First-principles data

When amorphous La50Zr36Ta14 oxide is calculated with r2SCAN+rVV10 (remark: a learned potential made the glass), the density ρ is 6.365 g/cm^3, the Young's modulus is 101 GPa, the average coordination number of the cations is 6.69, the average bond length is 2.314 Å and the formation energy is -3.65 eV atom⁻¹.
When a-Si$_{0.53}$B$_{0.47}$O$_{0.792}$N$_{0.648}$ is calculated with DFT (r2SCAN) (remark: a learned potential made the glass), the static dielectric constant is 4.89.